[LDA] Ga4Se3S [P6_3mc, hexagonal], at 6 GPa: harmonic mean of the directional hole effective masses = 0.219 m0